Simulation summary

HSE06, as a correction to r²SCAN+rVV10 predicts that the (0001) surface of Bi<sub>3</sub>Na<sub>2</sub>O<sub>13</sub>ReSr [P-3] has an ionisation energy by HSE06 of 9.70 eV and an electron affinity by HSE06 at the most stable face of 7.01 eV.
r2SCAN predicts that orthorhombic B<sub>2</sub>Ru has a density of 7.58 g/cm³, an energy above competing phases of -14 meV/atom, a cohesive energy of 6.54 eV/atom and a states at Fermi level of 0.18 per eV per atom. As measured, it has a density of 7.567 g/cm³ (X-ray).
r2SCAN gives the (0 0 1) surface of Ag<sub>3</sub>Al<sub>2</sub>Cu<sub>2</sub>Ni [P4/nmm] (slab: large) an adsorption energy of O by r2SCAN of 1.52 eV.
r2SCAN gives Al<sub>2</sub>Mo<sub>2</sub>N<sub>6</sub>Ta [Cmcm] a density of 7.80 g/cm³, an energy above competing phases of 93 meV/atom, a cohesive energy of 6.05 eV/atom and a states at Fermi level of 0.19 per eV per atom.